Computed values

With r2SCAN, we obtain for a Zn atom (with a share of the trapped electrons; neighbours O at 1.96 and 1.98 Å; nearest metal Zn at 2.35 Å; 3.87 Å from the defect) at interstitial H (charge -1; as a hydroxyl; nearest metals Zn at 2.4 Å, Zn at 2.5 Å, Zn at 2.6 Å, Zn at 2.6 Å and Zn at 2.8 Å) in amorphous Ga-Zn-O with Ga:Zn = 1:5 (remark: not checked against measurements; a learned potential made the glass; it may ionize in a larger cell; metals trap two of the electrons, and in HSE06 such forms are almost never as stable as charge +1; includes a lasting rearrangement of the glass; without the cell's charged background, about 0.2 eV higher per unit of positive charge; with the core hole its sign may differ) an initial-state ΔBE(Zn 1s) vs. the Zn mean in the defect-free film of 0.96 eV and an initial-state Zn 1s core-level binding energy shift relative to the same atom in the defect-free structure of 1.00 eV.